First-principles data

formula & space group & case & theory & remark & result \\
\hline
alpha-Al2O3 & R-3c & C on O's site, charge -2, no free-carrier scattering, 1e20 defects/cm³ & PBEsol (partly with r²SCAN force constants) + T-matrix and Boltzmann transport & the same calculation in r2SCAN missed its lab check on dopants that give free carriers; the defect's scattering is probably a little low; the change in the bonds probably reaches beyond the atoms calculated & average phonon-defect scattering rate at 2 THz 0.46 ns⁻¹; average phonon-defect scattering rate at 3 THz 2.4 ns⁻¹; average phonon-defect scattering rate at 4 THz 8.3 ns⁻¹; average phonon-defect scattering rate at 6 THz 120 ns⁻¹; average phonon-defect scattering rate at 8 THz 140 ns⁻¹; average phonon-defect scattering rate at 12 THz 170 ns⁻¹ \\
wurtzite beryllium monoxide & - & As atom occupying an O lattice site (As(O)), 1E20 defects/cc, defect charge -1, free-carrier scattering off & HSE06 (partly with r²SCAN force constants) + T-matrix and Boltzmann transport & the same calculation in r2SCAN missed its lab check on dopants that give free carriers; the defect's scattering is probably a little low; the change in the bonds probably reaches beyond the atoms calculated & average phonon-defect scattering rate at 3 THz 6.2 ns⁻¹; average phonon-defect scattering rate at 4 THz 48 ns⁻¹; average phonon-defect scattering rate at 6 THz 340 ns⁻¹; average phonon-defect scattering rate at 8 THz 120 ns⁻¹; average phonon-defect scattering rate at 12 THz 150 ns⁻¹; average phonon-defect scattering rate at 16 THz 160 ns⁻¹ \\
zincblende aluminum monophosphide & - & Cl atom occupying a P lattice site (Cl(P)), 1E20 defects/cc, defect charge +2, free-carrier scattering off & r²SCAN + T-matrix and Boltzmann transport & this method missed its lab check on dopants that give free carriers; the defect's scattering is probably a little low & average phonon-defect scattering rate at 1 THz 0.44 ns⁻¹; average phonon-defect scattering rate at 1.5 THz 3.2 ns⁻¹; average phonon-defect scattering rate at 2 THz 24 ns⁻¹; average phonon-defect scattering rate at 3 THz 55 ns⁻¹; average phonon-defect scattering rate at 4 THz 29 ns⁻¹; average phonon-defect scattering rate at 6 THz 45 ns⁻¹ \\
gallium mononitride & - & Zr atom occupying a Ga lattice site (Zr(Ga)), 1E20 defects/cc, defect charge +1, free-carrier scattering off & HSE06 (partly with r²SCAN force constants) + T-matrix and Boltzmann transport & the same calculation in r2SCAN missed its lab check on dopants that give free carriers; the defect's scattering is probably a little low; from a small supercell, whose images affect the defect strongly & average phonon-defect scattering rate at 1 THz 0.095 ns⁻¹; average phonon-defect scattering rate at 1.5 THz 0.51 ns⁻¹; average phonon-defect scattering rate at 2 THz 1.8 ns⁻¹; average phonon-defect scattering rate at 3 THz 16 ns⁻¹; average phonon-defect scattering rate at 4 THz 60 ns⁻¹; average phonon-defect scattering rate at 6 THz 20 ns⁻¹ \\
β-carborundum & - & Ca atom occupying a C lattice site (Ca(C)), defect charge +3, spin moment 1 μB, off-site Ca configuration, n_def = 1×10²⁰ cm⁻³, scattering by free carriers excluded & r²SCAN + T-matrix and Boltzmann transport & this method missed its lab check on dopants that give free carriers; the defect's scattering is probably a little low; leaves out scattering by the defect's spin or reorientation & average phonon-defect scattering rate at 2 THz 0.91 ns⁻¹; average phonon-defect scattering rate at 3 THz 29 ns⁻¹; average phonon-defect scattering rate at 4 THz 110 ns⁻¹; average phonon-defect scattering rate at 6 THz 150 ns⁻¹; average phonon-defect scattering rate at 8 THz 200 ns⁻¹; average phonon-defect scattering rate at 12 THz 190 ns⁻¹ \\
indium monophosphide & - & Si atom occupying a P lattice site (Si(P)), 1E20 defects/cc, defect charge -1, free-carrier scattering off & HSE06 (partly with r²SCAN force constants) + T-matrix and Boltzmann transport & the same calculation in r2SCAN missed its lab check on dopants that give free carriers; the defect's scattering is probably a little low; the change in the bonds probably reaches beyond the atoms calculated & average phonon-defect scattering rate at 0.5 THz 0.0039 ns⁻¹; average phonon-defect scattering rate at 1 THz 0.090 ns⁻¹; average phonon-defect scattering rate at 1.5 THz 1.6 ns⁻¹; average phonon-defect scattering rate at 2 THz 18 ns⁻¹; average phonon-defect scattering rate at 3 THz 17 ns⁻¹ \\
β-gallium sesquioxide & - & Sn atom occupying a Ga lattice site (Sn(Ga)), q = +1 defects on Ga(oct) sites at 1E20/cm³, excl. free-carrier scattering & PBEsol (partly with r²SCAN force constants) + T-matrix and Boltzmann transport & the same calculation in r2SCAN missed its lab check on dopants that give free carriers; the defect's scattering is probably a little low; the longest shear waves are probably too slow & average phonon-defect scattering rate at 1 THz 0.11 ns⁻¹ \\
wurtzite InN & P63mc & Al on In's site, neutral, 1e20 defects/cm³ & PBEsol (partly with r²SCAN force constants) + T-matrix and Boltzmann transport & the same calculation in r2SCAN missed its lab check; the host's gap nearly or wholly closes in this functional & average phonon-defect scattering rate at 0.5 THz 0.020 ns⁻¹; average phonon-defect scattering rate at 1 THz 0.31 ns⁻¹; average phonon-defect scattering rate at 1.5 THz 1.6 ns⁻¹; average phonon-defect scattering rate at 2 THz 4.8 ns⁻¹; average phonon-defect scattering rate at 3 THz 34 ns⁻¹; average phonon-defect scattering rate at 4 THz 58 ns⁻¹ \\
monoclinic ZrO2 & P21/c & Sn on Zr's site, neutral, 1e20 defects/cm³ & HSE06 (partly with r²SCAN force constants) + T-matrix and Boltzmann transport & the same calculation in r2SCAN missed its lab check; the host's anharmonic force constants fit less well than usual & average phonon-defect scattering rate at 1.5 THz 1.6 ns⁻¹; average phonon-defect scattering rate at 2 THz 7.0 ns⁻¹; average phonon-defect scattering rate at 3 THz 62 ns⁻¹; average phonon-defect scattering rate at 4 THz 40 ns⁻¹; average phonon-defect scattering rate at 6 THz 24 ns⁻¹; average phonon-defect scattering rate at 8 THz 40 ns⁻¹ \\
zincblende Ge0.5Si0.5 & - & N atom occupying a Ge lattice site (N(Ge)), ordered structural model, 1×10²⁰ neutral defects per cm³, each with 1 unpaired electron, nitrogen displaced from the site on relaxation & r²SCAN + T-matrix and Boltzmann transport & this method missed its lab check; leaves out scattering by the defect's spin or reorientation; the real, disordered material conducts heat much less well & average phonon-defect scattering rate at 0.5 THz 0.031 ns⁻¹; average phonon-defect scattering rate at 1 THz 0.52 ns⁻¹; average phonon-defect scattering rate at 1.5 THz 3.2 ns⁻¹; average phonon-defect scattering rate at 2 THz 17 ns⁻¹; average phonon-defect scattering rate at 3 THz 62 ns⁻¹; average phonon-defect scattering rate at 4 THz 110 ns⁻¹ \\
carbon & Fd-3m, no. 227 & substitutional Mo atom (Mo(C)), defect conc. 1E20/cm³, zero charge, 2 unpaired e⁻ & r²SCAN + T-matrix and Boltzmann transport & this method missed its lab check; leaves out scattering by the defect's spin or reorientation & average phonon-defect scattering rate at 4 THz 12 ns⁻¹; average phonon-defect scattering rate at 6 THz 780 ns⁻¹; average phonon-defect scattering rate at 8 THz 56 ns⁻¹; average phonon-defect scattering rate at 12 THz 68 ns⁻¹; average phonon-defect scattering rate at 16 THz 150 ns⁻¹; average phonon-defect scattering rate at 24 THz 120 ns⁻¹ \\
AlSb & F-43m & Te on Sb's site, charge +1, no free-carrier scattering, 1e20 defects/cm³ & HSE06 (partly with r²SCAN force constants) + T-matrix and Boltzmann transport & the same calculation in r2SCAN missed its lab check on dopants that give free carriers; the defect's scattering is probably a little low & average phonon-defect scattering rate at 0.5 THz 0.0020 ns⁻¹; average phonon-defect scattering rate at 1 THz 0.039 ns⁻¹; average phonon-defect scattering rate at 1.5 THz 0.51 ns⁻¹; average phonon-defect scattering rate at 2 THz 2.6 ns⁻¹; average phonon-defect scattering rate at 3 THz 2.1 ns⁻¹ \\
zinc-blende GaAs & F-43m & C on As's site, charge -1, no free-carrier scattering, 1e20 defects/cm³ & r²SCAN + T-matrix and Boltzmann transport & this method missed its lab check on dopants that give free carriers; the defect's scattering is probably a little low & average phonon-defect scattering rate at 0.5 THz 0.012 ns⁻¹; average phonon-defect scattering rate at 1 THz 0.24 ns⁻¹; average phonon-defect scattering rate at 1.5 THz 1.9 ns⁻¹; average phonon-defect scattering rate at 2 THz 14 ns⁻¹; average phonon-defect scattering rate at 3 THz 77 ns⁻¹; average phonon-defect scattering rate at 4 THz 72 ns⁻¹ \\
diamond-cubic Ge & Fd-3m & interstitial Cu, charge +1, no free-carrier scattering, 1e20 defects/cm³ & HSE06 (partly with r²SCAN force constants) + T-matrix and Boltzmann transport & the same calculation in r2SCAN missed its lab check on dopants that give free carriers; rough, as an atom is too loosely held to be harmonic; rough, as it relaxed to another structure than r2SCAN's; that move may be an artifact of one k-point & average phonon-defect scattering rate at 0.5 THz 0.039 ns⁻¹; average phonon-defect scattering rate at 1 THz 2.3 ns⁻¹; average phonon-defect scattering rate at 1.5 THz 150 ns⁻¹; average phonon-defect scattering rate at 2 THz 50 ns⁻¹; average phonon-defect scattering rate at 3 THz 56 ns⁻¹; average phonon-defect scattering rate at 4 THz 38 ns⁻¹ \\
baddeleyite-type hafnium(IV) oxide & - & Ca atom occupying a Hf lattice site (Ca(Hf)), 1E20 defects/cc, defect charge -2, free-carrier scattering off & PBEsol (partly with r²SCAN force constants) + T-matrix and Boltzmann transport & the same calculation in r2SCAN missed its lab check on dopants that give free carriers; the defect's scattering is probably a little low; the host's anharmonic force constants fit less well than usual & average phonon-defect scattering rate at 1.5 THz 2.2 ns⁻¹; average phonon-defect scattering rate at 2 THz 6.3 ns⁻¹; average phonon-defect scattering rate at 3 THz 29 ns⁻¹; average phonon-defect scattering rate at 4 THz 65 ns⁻¹; average phonon-defect scattering rate at 6 THz 87 ns⁻¹; average phonon-defect scattering rate at 8 THz 84 ns⁻¹ \\
zincblende boron monophosphide & F-43m, no. 216 & As atom occupying a B lattice site (As(B)), 1E20 defects/cc, defect charge +2, free-carrier scattering off & r²SCAN + T-matrix and Boltzmann transport & this method missed its lab check on dopants that give free carriers & average phonon-defect scattering rate at 1.5 THz 0.18 ns⁻¹; average phonon-defect scattering rate at 2 THz 0.64 ns⁻¹; average phonon-defect scattering rate at 3 THz 5.0 ns⁻¹; average phonon-defect scattering rate at 4 THz 40 ns⁻¹; average phonon-defect scattering rate at 6 THz 170 ns⁻¹; average phonon-defect scattering rate at 8 THz 100 ns⁻¹ \\
zinc-blende InAs & F-43m & Sn on In's site, charge +1, no free-carrier scattering, 1e20 defects/cm³ & r²SCAN + T-matrix and Boltzmann transport & this method missed its lab check on dopants that give free carriers; the defect's scattering is probably a little low; the host's gap nearly or wholly closes in this functional & average phonon-defect scattering rate at 0.5 THz 0.0062 ns⁻¹; average phonon-defect scattering rate at 1 THz 0.20 ns⁻¹; average phonon-defect scattering rate at 1.5 THz 8.9 ns⁻¹; average phonon-defect scattering rate at 2 THz 12 ns⁻¹ \\
β-Si3N4 & P63/m & As on Si's site, charge -1, As relaxed off the site, like an interstitial beside a vacancy, no free-carrier scattering, 1e20 defects/cm³ & PBEsol (partly with r²SCAN force constants) + T-matrix and Boltzmann transport & the same calculation in r2SCAN missed its lab check on dopants that give free carriers; the defect's scattering is probably a little low; this method makes the pure crystal's conductivity far too high & average phonon-defect scattering rate at 2 THz 1.6 ns⁻¹; average phonon-defect scattering rate at 3 THz 14 ns⁻¹; average phonon-defect scattering rate at 4 THz 140 ns⁻¹; average phonon-defect scattering rate at 6 THz 150 ns⁻¹; average phonon-defect scattering rate at 8 THz 170 ns⁻¹; average phonon-defect scattering rate at 12 THz 130 ns⁻¹ \\
zinc monoxide & - & Bi atom occupying a Zn lattice site (Bi(Zn)), 1E20 defects/cc, defect charge +1, free-carrier scattering off & HSE06 (partly with r²SCAN force constants) + T-matrix and Boltzmann transport & the same calculation in r2SCAN missed its lab check on dopants that give free carriers; the defect's scattering is probably a little low & average phonon-defect scattering rate at 1.5 THz 340 ns⁻¹; average phonon-defect scattering rate at 2 THz 72 ns⁻¹; average phonon-defect scattering rate at 3 THz 48 ns⁻¹; average phonon-defect scattering rate at 4 THz 50 ns⁻¹ \\
elemental silicon & - & substitutional Ag atom (Ag(Si)), 1E20 defects/cc, defect charge +1, free-carrier scattering off & HSE06 (partly with r²SCAN force constants) + T-matrix and Boltzmann transport & the same calculation in r2SCAN missed its lab check on dopants that give free carriers; rough, as its electronic state depends on the k-points; rough, as an atom is too loosely held to be harmonic; the force constants are rough & average phonon-defect scattering rate at 1 THz 15 ns⁻¹; average phonon-defect scattering rate at 1.5 THz 82 ns⁻¹; average phonon-defect scattering rate at 2 THz 300 ns⁻¹; average phonon-defect scattering rate at 3 THz 280 ns⁻¹; average phonon-defect scattering rate at 4 THz 170 ns⁻¹; average phonon-defect scattering rate at 6 THz 160 ns⁻¹ \\
aluminium nitride & - & Au atom occupying an Al lattice site (Au(Al)), 1E20 defects/cc, defect charge -2, free-carrier scattering off & r²SCAN + T-matrix and Boltzmann transport & this method missed its lab check on dopants that give free carriers; the defect's scattering is probably a little low; rough, as an atom is too loosely held to be harmonic & average phonon-defect scattering rate at 2 THz 310 ns⁻¹; average phonon-defect scattering rate at 3 THz 17 ns⁻¹; average phonon-defect scattering rate at 4 THz 20 ns⁻¹; average phonon-defect scattering rate at 6 THz 81 ns⁻¹; average phonon-defect scattering rate at 8 THz 160 ns⁻¹; average phonon-defect scattering rate at 12 THz 160 ns⁻¹ \\
bixbyite diindium trioxide & Ia-3, no. 206 & Mg atom occupying an In lattice site (Mg(In)), In site with C2 symmetry, charge state -1, free-carrier scattering neglected, defect concentration 1 × 10²⁰ cm⁻³ & PBEsol (partly with r²SCAN force constants) + T-matrix and Boltzmann transport & the same calculation in r2SCAN missed its lab check on dopants that give free carriers; the defect's scattering is probably a little low & average phonon-defect scattering rate at 0.5 THz 0.013 ns⁻¹; average phonon-defect scattering rate at 1 THz 0.19 ns⁻¹; average phonon-defect scattering rate at 1.5 THz 0.90 ns⁻¹; average phonon-defect scattering rate at 2 THz 2.8 ns⁻¹; average phonon-defect scattering rate at 3 THz 14 ns⁻¹; average phonon-defect scattering rate at 4 THz 42 ns⁻¹ \\
gallium monophosphide & - & Hf atom occupying a Ga lattice site (Hf(Ga)), 1E20 defects/cc, defect charge +1, free-carrier scattering off & PBEsol (partly with r²SCAN force constants) + T-matrix and Boltzmann transport & the same calculation in r2SCAN missed its lab check on dopants that give free carriers; the defect's scattering is probably a little low; from a small supercell, whose images affect the defect strongly & average phonon-defect scattering rate at 0.5 THz 0.069 ns⁻¹; average phonon-defect scattering rate at 1 THz 1.6 ns⁻¹; average phonon-defect scattering rate at 1.5 THz 26 ns⁻¹; average phonon-defect scattering rate at 2 THz 180 ns⁻¹; average phonon-defect scattering rate at 3 THz 67 ns⁻¹ \\
rutile germanium(IV) oxide & - & C atom occupying an O lattice site (C(O)), neutral, defect concentration 1 × 10²⁰ cm⁻³ & PBEsol (partly with r²SCAN force constants) + T-matrix and Boltzmann transport & the same calculation in r2SCAN missed its lab check; the change in the bonds probably reaches beyond the atoms calculated & average phonon-defect scattering rate at 1.5 THz 0.44 ns⁻¹; average phonon-defect scattering rate at 2 THz 1.5 ns⁻¹; average phonon-defect scattering rate at 3 THz 13 ns⁻¹; average phonon-defect scattering rate at 4 THz 64 ns⁻¹; average phonon-defect scattering rate at 6 THz 46 ns⁻¹; average phonon-defect scattering rate at 8 THz 36 ns⁻¹ \\